First-principles data

Q: What does SevenNet-l3i5 (machine-learned potential) give for CsK2YNb2O8 (P-3m1, No. 164)?
A: The shear modulus (Hill average) is 24.37 GPa, the Young's modulus (Hill average) is 60.22 GPa, the elastic constant C11 is 87.75 GPa, the elastic constant C12 is 31.23 GPa, the elastic constant C13 is 14.48 GPa and the elastic constant C33 is 57.80 GPa.

Q: What does PET-OMat-S (machine-learned potential) give for Ta4NbMo2 (Cmmm, No. 65)?
A: The shear modulus (Hill average) is 70.40 GPa, the Young's modulus (Hill average) is 189.5 GPa, the highest zone-centre vibration of the computed cell is 341.6 cm⁻¹, the energy of mixing from Ta4Nb3 and Ta4Mo3 in the P6/mmm structure is -11.28 meV/atom, the Poisson's ratio (Hill average) is 0.346 and the longitudinal speed of sound in a polycrystal is 4.742 km/s.

Task: estimate the PET-OMat-S (machine-learned potential) result for TaIrSi2 (Pmc21, No. 26).
Answer: shear modulus (Hill average) 45.51 GPa, Young's modulus (Hill average) 126.5 GPa, Poisson's ratio (Hill average) 0.390, longitudinal speed of sound in a polycrystal 4.590 km/s, transverse speed of sound in a polycrystal 1.947 km/s and elastic Debye temperature 266.6 K

Q: What does PET-MAD-S 1.6+D3(BJ) (machine-learned potential) give for HgZn4S4Te (R3m)?
A: The shear modulus (Hill average) is 25.67 GPa, the Young's modulus (Hill average) is 68.16 GPa, the elastic constant C11 is 100.2 GPa, the elastic constant C12 is 49.96 GPa, the elastic constant C13 is 41.87 GPa and the elastic constant C33 is 126.8 GPa.

Task: estimate the GGA-PBEsol result for NaSrAs (F-43m, No. 216).
Answer: shear modulus (Hill average) 17.52 GPa, Young's modulus (Hill average) 44.35 GPa, elastic constant C11 61.24 GPa, elastic constant C12 16.71 GPa and elastic constant C44 14.92 GPa

Q: What does PET-OMat-S (machine-learned potential) give for MnFeZnAl3 (I4/mmm, No. 139) (remark: doubtful: it relaxed to a cell whose proportions differ from the given one's by over 8%)?
A: The shear modulus (Hill average) is 40.47 GPa, the Young's modulus (Hill average) is 109.4 GPa, the elastic constant C11 is 236.5 GPa, the elastic constant C12 is 71.81 GPa, the elastic constant C13 is 106.0 GPa and the elastic constant C33 is 119.0 GPa.

Q: What does PET-MAD-S 1.6 (machine-learned potential) give for CsRbK2BeAs2 (R3m, No. 160)?
A: The shear modulus (Hill average) is 5.62 GPa, the Young's modulus (Hill average) is 15.11 GPa, the highest zone-centre vibration of the computed cell is 791.9 cm⁻¹, the energy of mixing from Cs2K2BeAs2 and Rb2K2BeAs2 in the R-3m structure is 4.837 meV/atom, the Poisson's ratio (Hill average) is 0.344 and the longitudinal speed of sound in a polycrystal is 2.870 km/s.

Task: estimate the MACE-MPA-0 (machine-learned potential) result for Ag2HgSiTe2Se2 (Pc, No. 7).
Answer: shear modulus (Hill average) 11.64 GPa, Young's modulus (Hill average) 31.58 GPa, highest zone-centre vibration of the computed cell 363.8 cm⁻¹, energy of mixing from Ag2HgSiTe4 and Ag2HgSiSe4 in the Pmn21 structure 5.811 meV/atom, Poisson's ratio (Hill average) 0.357 and longitudinal speed of sound in a polycrystal 2.955 km/s

Task: estimate the EAM (force field) result for Zr2WTa3 (R-3m, No. 166) (remark: doubtful: it relaxed to a cell whose proportions differ from the given one's by over 8%).
Answer: shear modulus (Hill average) 58.00 GPa, Young's modulus (Hill average) 154.9 GPa, elastic constant C11 265.5 GPa, elastic constant C12 134.1 GPa, elastic constant C13 106.2 GPa and elastic constant C33 207.9 GPa

Q: What does PET-OMat-S+D3(BJ) (machine-learned potential) give for YAgS2 (P2/m, No. 10)?
A: The shear modulus (Hill average) is 17.85 GPa, the Young's modulus (Hill average) is 48.63 GPa, the Poisson's ratio (Hill average) is 0.362, the longitudinal speed of sound in a polycrystal is 4.104 km/s, the transverse speed of sound in a polycrystal is 1.907 km/s and the elastic Debye temperature is 228.0 K.

Q: What does PET-MAD-S 1.6 (machine-learned potential) give for Cd3STeSe (Cm, No. 8)?
A: The shear modulus (Hill average) is 14.80 GPa, the Young's modulus (Hill average) is 40.13 GPa, the highest zone-centre vibration of the computed cell is 262.6 cm⁻¹, the energy of mixing from Cd3STe2 and Cd3SSe2 in the P3m1 structure is 3.954 meV/atom, the Poisson's ratio (Hill average) is 0.356 and the longitudinal speed of sound in a polycrystal is 3.508 km/s.

Q: What does PET-OMat-S (machine-learned potential) give for Cu3In2FeS6 (C2, No. 5) (remark: not the ground state)?
A: The shear modulus (Hill average) is 24.64 GPa, the Young's modulus (Hill average) is 66.18 GPa, the highest zone-centre vibration of the computed cell is 325.8 cm⁻¹, the energy of mixing from CuInS2 and CuFeS2 in the P-4m2 structure is -3.678 meV/atom, the Poisson's ratio (Hill average) is 0.343 and the longitudinal speed of sound in a polycrystal is 4.786 km/s.

Q: What does r²SCAN give for OsRuSe4 (P21/c, No. 14)?
A: The shear modulus (Hill average) is 110.3 GPa, the Young's modulus (Hill average) is 269.4 GPa, the highest zone-centre vibration of the computed cell is 272.1 cm⁻¹, the energy of mixing from RuSe2 and OsSe2 in the Pa-3 structure is -1.256 meV/atom, the Poisson's ratio (Hill average) is 0.221 and the longitudinal speed of sound in a polycrystal is 5.711 km/s.

Q: What does r²SCAN give for Mg2SnSiO6 (R3)?
A: The shear modulus (Hill average) is 104.5 GPa, the Young's modulus (Hill average) is 262.4 GPa, the highest zone-centre vibration of the computed cell is 715.5 cm⁻¹, the energy of mixing from MgSiO3 and MgSnO3 in the R-3 structure is 36.81 meV/atom, the Poisson's ratio (Hill average) is 0.255 and the longitudinal speed of sound in a polycrystal is 8.076 km/s.

Q: What does SevenNet-l3i5 (machine-learned potential) give for MgCu2Zn2O5 (R3m, No. 160)?
A: The shear modulus (Hill average) is 22.86 GPa, the Young's modulus (Hill average) is 64.36 GPa, the elastic constant C11 is 172.3 GPa, the elastic constant C12 is 108.7 GPa, the elastic constant C13 is 84.65 GPa and the elastic constant C33 is 152.1 GPa.

Q: What does GGA-PBEsol give for Ba2SrO3 (Immm, No. 71)?
A: The shear modulus (Hill average) is 42.15 GPa, the Young's modulus (Hill average) is 107.7 GPa, the Poisson's ratio (Hill average) is 0.278, the longitudinal speed of sound in a polycrystal is 4.836 km/s and the transverse speed of sound in a polycrystal is 2.681 km/s.

Q: What does MACE-MPA-0 (machine-learned potential) give for RbK2TeH (P4/mmm, No. 123)?
A: The shear modulus (Hill average) is 12.82 GPa, the Young's modulus (Hill average) is 31.06 GPa, the elastic constant C11 is 40.57 GPa, the elastic constant C12 is 9.62 GPa, the elastic constant C13 is 5.20 GPa and the elastic constant C33 is 40.51 GPa.

Q: What does GGA-PBEsol give for CsRbKBi (F-43m)?
A: The shear modulus (Hill average) is 7.28 GPa, the Young's modulus (Hill average) is 18.13 GPa, the elastic constant C11 is 17.62 GPa, the elastic constant C12 is 9.01 GPa and the elastic constant C44 is 10.34 GPa.

Q: What does PET-MAD-S 1.6 (machine-learned potential) give for thallous hexafluorophosphate (TlPF6) (R-3, No. 148)?
A: The shear modulus (Hill average) is 8.18 GPa, the Young's modulus (Hill average) is 21.75 GPa, the elastic constant C11 is 38.29 GPa, the elastic constant C12 is 12.00 GPa, the elastic constant C13 is 11.28 GPa and the elastic constant C33 is 46.53 GPa.

Q: What does MACE-MPA-0 (machine-learned potential) give for TiPtCu (P4/nmm, No. 129)?
A: The shear modulus (Hill average) is 50.54 GPa, the Young's modulus (Hill average) is 137.7 GPa, the elastic constant C11 is 202.2 GPa, the elastic constant C12 is 185.9 GPa, the elastic constant C13 is 106.0 GPa and the elastic constant C33 is 301.1 GPa.

Q: What does GGA-PBEsol give for BaSrGe (F-43m, No. 216)?
A: The shear modulus (Hill average) is 11.66 GPa, the Young's modulus (Hill average) is 30.34 GPa, the elastic constant C11 is 51.83 GPa, the elastic constant C12 is 12.26 GPa, the elastic constant C44 is 8.06 GPa and the Poisson's ratio (Hill average) is 0.301.

Q: What does MACE-MPA-0 (machine-learned potential) give for CoAuAgIn2 (P3m1, No. 156)?
A: The shear modulus (Hill average) is 25.30 GPa, the Young's modulus (Hill average) is 68.43 GPa, the elastic constant C11 is 109.9 GPa, the elastic constant C12 is 69.71 GPa, the elastic constant C13 is 48.96 GPa and the elastic constant C33 is 141.1 GPa.

Q: What does GGA-PBEsol give for calcium wolframate (CaWO4) (I41/amd, No. 141)?
A: The shear modulus (Hill average) is 26.99 GPa, the Young's modulus (Hill average) is 72.69 GPa, the energy relative to the I41/a structure is 53.04 meV/atom, the Poisson's ratio (Hill average) is 0.346 and the longitudinal speed of sound in a polycrystal is 4.647 km/s.
As measured, CaWO4 (I41/a) has a Young's modulus of 96 GPa. As measured, CaWO4 (tetragonal, I41/a) has a shear modulus of 37.41 GPa (293 K, Hill average of measured adiabatic single-crystal elastic constants), a Poisson's ratio of 0.293 (295 K, Hill average of measured adiabatic single-crystal elastic constants) and a longitudinal speed of sound of 4.616 km/s (293 K, Hill average of measured adiabatic single-crystal elastic constants).

Q: What does GFN1-xTB (tight binding) give for ordered GaAs0.8Sb0.2 (Imm2, No. 44)?
A: The shear modulus (Hill average) is 27.89 GPa, the Young's modulus (Hill average) is 71.72 GPa, the Poisson's ratio (Hill average) is 0.286, the Vickers hardness (empirical estimate) is 4.212 GPa, the longitudinal speed of sound in a polycrystal is 4.264 km/s and the transverse speed of sound in a polycrystal is 2.336 km/s.